Computed values

According to r²SCAN+rVV10, Cs7Ag2Cl10 (space group I-4m2) has a cell volume per atom of 31.8 Å^3/atom.